Computed values

When Sc3RuIr2P3 (Amm2) is calculated with DFT-PBEsol, the calculated energy band gap is 0.00 eV. When orthorhombic MgNi$_{2}$AgGe$_{2}$ (Pmn2$_{1}$, No. 31) (shear strain of +1.12% between the [100] and [010] directions) is calculated with DFT-PBE, the calculated energy band gap is 0.00 eV. When tetragonal ordered Ge$_{0.25}$Si$_{0.75}$ (P$\bar{4}$m2, No. 115) (under biaxial strain of -4.5% in the (001) plane, other dimensions fixed) is calculated with DFT-HSE06, the calculated energy band gap is 0.49 eV. When LaY2LuO6 (P3m1) is calculated with DFT-PBEsol, the calculated energy band gap is 3.95 eV.